HISS gives a Si vacancy near the interface of SiO₂ on the (0001) and (000-1) faces of 4H-SiC (0.7 Å into the 4H-SiC from interface 1, the Si face, (0001), of 4H-SiC against SiO2, at a site bonded to 3 C + 1 O) (remark: one site in one model; one charge is only metastable; not converged with the cell's size; the same calculation in HSE06 missed its lab check) a -3/-4 trap level above the valence band edge of 4H-SiC of 3.98 eV.